Calculated properties

[HSE06] tantalum oxide (Ta2O5) in Pmmn: lattice contribution to the a-axis thermal conductivity at 300 K (HSE06 + BTE) = 11.56 W m⁻¹ K⁻¹, HSE06 phonon thermal conductivity in the b direction at 300 K from Boltzmann transport theory = 5.95 W m⁻¹ K⁻¹, lattice part of the thermal conductivity parallel to c at 300 K (Boltzmann transport theory, HSE06 hybrid DFT) = 19.04 W m⁻¹ K⁻¹, thermal-conductivity-weighted median phonon mean free path at 300 K from HSE06 BTE calculations = 17.9 nm, average isotopically pure lattice thermal conductivity at 300 K (BTE, HSE06) = 12.20 W m⁻¹ K⁻¹, Γ_4ph/Γ_total of heat-carrying modes (300 K, BTE, HSE06) = 9.2 % [experiment: Ta2O5 (phase not stated): thermal conductivity 0.2 W/(m K) (thin film coating, photothermal displacement), thermal conductivity 0.12 W/(m K) (cross-plane, 0.5-2.0 um sputtered film on silicon)]
[HSE06] hausmannite (Mn3O4) (remark: without scattering by spins): lattice contribution to the a-axis thermal conductivity at 300 K (HSE06 + BTE) = 15.45 W m⁻¹ K⁻¹, HSE06 phonon thermal conductivity in the b direction at 300 K from Boltzmann transport theory = 15.45 W m⁻¹ K⁻¹, lattice part of the thermal conductivity parallel to c at 300 K (Boltzmann transport theory, HSE06 hybrid DFT) = 7.95 W m⁻¹ K⁻¹, average isotopically pure lattice thermal conductivity at 300 K (BTE, HSE06) = 12.95 W m⁻¹ K⁻¹, lattice thermal conductivity (LTC) along the highest-LTC direction, HSE06-BTE, 300 K = 15.45 W m⁻¹ K⁻¹ [experiment: thermal conductivity 7.23 W/(m K) (ceramic, 310.9 K, bulk density 4.21 g/cm3, not fully dense), thermal conductivity 7.23 W/(m K) (ceramic, 310.9 K, bulk density 4.21 g/cm3)]
[HSE06] potassium praseodymium telluride (KPrTe2) in R-3m: lattice contribution to the a-axis thermal conductivity at 300 K (HSE06 + BTE) = 2.71 W m⁻¹ K⁻¹, HSE06 phonon thermal conductivity in the b direction at 300 K from Boltzmann transport theory = 2.71 W m⁻¹ K⁻¹, lattice part of the thermal conductivity parallel to c at 300 K (Boltzmann transport theory, HSE06 hybrid DFT) = 1.23 W m⁻¹ K⁻¹, thermal-conductivity-weighted median phonon mean free path at 300 K from HSE06 BTE calculations = 16.7 nm, average isotopically pure lattice thermal conductivity at 300 K (BTE, HSE06) = 2.25 W m⁻¹ K⁻¹, Γ_4ph/Γ_total of heat-carrying modes (300 K, BTE, HSE06) = 14.8 %
[HSE06] CaZnOS in P63mc: lattice contribution to the a-axis thermal conductivity at 300 K (HSE06 + BTE) = 7.14 W m⁻¹ K⁻¹, HSE06 phonon thermal conductivity in the b direction at 300 K from Boltzmann transport theory = 7.14 W m⁻¹ K⁻¹, lattice part of the thermal conductivity parallel to c at 300 K (Boltzmann transport theory, HSE06 hybrid DFT) = 5.34 W m⁻¹ K⁻¹, thermal-conductivity-weighted median phonon mean free path at 300 K from HSE06 BTE calculations = 20.8 nm, average isotopically pure lattice thermal conductivity at 300 K (BTE, HSE06) = 6.67 W m⁻¹ K⁻¹, Γ_4ph/Γ_total of heat-carrying modes (300 K, BTE, HSE06) = 8.7 %
[HSE06] Mg3SeS2 in Cc: lattice contribution to the a-axis thermal conductivity at 300 K (HSE06 + BTE) = 13.81 W m⁻¹ K⁻¹, HSE06 phonon thermal conductivity in the b direction at 300 K from Boltzmann transport theory = 11.68 W m⁻¹ K⁻¹, lattice part of the thermal conductivity parallel to c at 300 K (Boltzmann transport theory, HSE06 hybrid DFT) = 13.87 W m⁻¹ K⁻¹, thermal-conductivity-weighted median phonon mean free path at 300 K from HSE06 BTE calculations = 101.4 nm, average isotopically pure lattice thermal conductivity at 300 K (BTE, HSE06) = 13.58 W m⁻¹ K⁻¹, four-phonon contribution to the total scattering rate of heat-carrying phonons at 300 K (HSE06) = 8.4 %
[HSE06] double perovskite LuBa2SbO6: lattice contribution to the a-axis thermal conductivity at 300 K (HSE06 + BTE) = 4.82 W m⁻¹ K⁻¹, HSE06 phonon thermal conductivity in the b direction at 300 K from Boltzmann transport theory = 4.82 W m⁻¹ K⁻¹, lattice part of the thermal conductivity parallel to c at 300 K (Boltzmann transport theory, HSE06 hybrid DFT) = 4.82 W m⁻¹ K⁻¹, thermal-conductivity-weighted median phonon mean free path at 300 K from HSE06 BTE calculations = 9.2 nm, average isotopically pure lattice thermal conductivity at 300 K (BTE, HSE06) = 4.83 W m⁻¹ K⁻¹, Γ_4ph/Γ_total of heat-carrying modes (300 K, BTE, HSE06) = 20.0 %
[HSE06] In2(CN2)3 in R-3c: lattice contribution to the a-axis thermal conductivity at 300 K (HSE06 + BTE) = 3.50 W m⁻¹ K⁻¹, HSE06 phonon thermal conductivity in the b direction at 300 K from Boltzmann transport theory = 3.50 W m⁻¹ K⁻¹, lattice part of the thermal conductivity parallel to c at 300 K (Boltzmann transport theory, HSE06 hybrid DFT) = 6.81 W m⁻¹ K⁻¹, thermal-conductivity-weighted median phonon mean free path at 300 K from HSE06 BTE calculations = 22.7 nm, average isotopically pure lattice thermal conductivity at 300 K (BTE, HSE06) = 4.60 W m⁻¹ K⁻¹, Γ_4ph/Γ_total of heat-carrying modes (300 K, BTE, HSE06) = 27.7 %
[HSE06] CrCdIO6 in P312 (remark: without scattering by spins): lattice contribution to the a-axis thermal conductivity at 300 K (HSE06 + BTE) = 10.99 W m⁻¹ K⁻¹, HSE06 phonon thermal conductivity in the b direction at 300 K from Boltzmann transport theory = 10.99 W m⁻¹ K⁻¹, lattice part of the thermal conductivity parallel to c at 300 K (Boltzmann transport theory, HSE06 hybrid DFT) = 4.99 W m⁻¹ K⁻¹, average isotopically pure lattice thermal conductivity at 300 K (BTE, HSE06) = 9.14 W m⁻¹ K⁻¹, lattice thermal conductivity (LTC) along the highest-LTC direction, HSE06-BTE, 300 K = 10.99 W m⁻¹ K⁻¹
[HSE06] Ca2BaSi3O9 in P-1: lattice contribution to the a-axis thermal conductivity at 300 K (HSE06 + BTE) = 2.24 W m⁻¹ K⁻¹, HSE06 phonon thermal conductivity in the b direction at 300 K from Boltzmann transport theory = 1.91 W m⁻¹ K⁻¹, lattice part of the thermal conductivity parallel to c at 300 K (Boltzmann transport theory, HSE06 hybrid DFT) = 1.93 W m⁻¹ K⁻¹, thermal-conductivity-weighted median phonon mean free path at 300 K from HSE06 BTE calculations = 18.3 nm, average isotopically pure lattice thermal conductivity at 300 K (BTE, HSE06) = 2.04 W m⁻¹ K⁻¹, Γ_4ph/Γ_total of heat-carrying modes (300 K, BTE, HSE06) = 10.0 %
[HSE06] Cs4IrO4 in C2/m (remark: without scattering by spins): lattice contribution to the a-axis thermal conductivity at 300 K (HSE06 + BTE) = 0.59 W m⁻¹ K⁻¹, HSE06 phonon thermal conductivity in the b direction at 300 K from Boltzmann transport theory = 0.95 W m⁻¹ K⁻¹, lattice part of the thermal conductivity parallel to c at 300 K (Boltzmann transport theory, HSE06 hybrid DFT) = 0.64 W m⁻¹ K⁻¹, average isotopically pure lattice thermal conductivity at 300 K (BTE, HSE06) = 0.78 W m⁻¹ K⁻¹, lattice thermal conductivity (LTC) along the highest-LTC direction, HSE06-BTE, 300 K = 0.95 W m⁻¹ K⁻¹
[HSE06] La2OSeF2 in R-3m: lattice contribution to the a-axis thermal conductivity at 300 K (HSE06 + BTE) = 3.26 W m⁻¹ K⁻¹, HSE06 phonon thermal conductivity in the b direction at 300 K from Boltzmann transport theory = 3.26 W m⁻¹ K⁻¹, lattice part of the thermal conductivity parallel to c at 300 K (Boltzmann transport theory, HSE06 hybrid DFT) = 2.09 W m⁻¹ K⁻¹, thermal-conductivity-weighted median phonon mean free path at 300 K from HSE06 BTE calculations = 14.2 nm, average isotopically pure lattice thermal conductivity at 300 K (BTE, HSE06) = 2.89 W m⁻¹ K⁻¹, Γ_4ph/Γ_total of heat-carrying modes (300 K, BTE, HSE06) = 8.9 %
[HSE06] InCuSeS in I212121: lattice contribution to the a-axis thermal conductivity at 300 K (HSE06 + BTE) = 5.77 W m⁻¹ K⁻¹, HSE06 phonon thermal conductivity in the b direction at 300 K from Boltzmann transport theory = 5.46 W m⁻¹ K⁻¹, lattice part of the thermal conductivity parallel to c at 300 K (Boltzmann transport theory, HSE06 hybrid DFT) = 5.54 W m⁻¹ K⁻¹, thermal-conductivity-weighted median phonon mean free path at 300 K from HSE06 BTE calculations = 191.5 nm, average isotopically pure lattice thermal conductivity at 300 K (BTE, HSE06) = 5.61 W m⁻¹ K⁻¹, Γ_4ph/Γ_total of heat-carrying modes (300 K, BTE, HSE06) = 17.5 %